ordered Cd0.5Zn0.5S (space group R3m) / MACE-MPA-0 (machine-learned potential) / V/N: 23.1 Å³ per atom
Ga2InScO6 (space group R3) / MACE-MPA-0+D3(BJ) (machine-learned potential) / V/N: 11.0 Å³ per atom
TiGeN2O (space group Cc) / DFT (PBEsol) / V/N: 15.4 Å³ per atom
ordered Ge0.5Si0.5O2 (space group P-42_1m) / CHGNet 0.3.0+D3(BJ) (machine-learned potential) / V/N: 8.7 Å³ per atom